Computed values

an O vacancy with added H near the interface of amorphous Al2O3 on amorphous In3GaZn2O8, 2.6 Å into the amorphous In3GaZn2O8 from interface 1 by HISS (remark: one site in one model; a metastable level in HSE06; the passivant doesn't stay bonded at the defect; the same calculation in HSE06 missed its lab check) -> thermodynamic transition level ε(+2/+1) relative to the valence band maximum of amorphous In₃GaZn₂O₈ 2.01 eV
an In vacancy with added 2 H near the interface of amorphous HfO2 on amorphous In3GaZn2O8, 3.2 Å into the amorphous In3GaZn2O8 from interface 1 by r2SCAN (remark: one site in one model; one charge is only metastable; the glass itself may hold the carrier; the passivant doesn't stay bonded at the defect; the same calculation in HSE06 missed its lab check) -> thermodynamic transition level ε(+1/0) relative to the valence band maximum of amorphous In₃GaZn₂O₈ -0.18 eV, thermodynamic transition level ε(+1/-1) relative to the valence band maximum of amorphous In₃GaZn₂O₈ -0.12 eV